DFT results

When tetragonal ZrMnCu2 (P4mm) (lattice parameters set to ZrTiCu2 values) is calculated with GGA-PBE, the magnetic moment is 0.90 μB/atom.
When glaserite-type Rb3YV2O8 is calculated with r2SCAN meta-GGA, the magnetic moment is 0.00 μB/atom.
We ran AM05 on ahrensite (iron(II) orthosilicate) and found that its magnetic moment is 1.14 μB/atom.
When cubic FeAl (iron monoaluminide) (Pm-3m) (-1% strain applied along the [001] axis) is calculated with GGA-PBEsol, the magnetic moment is 0.35 μB/atom.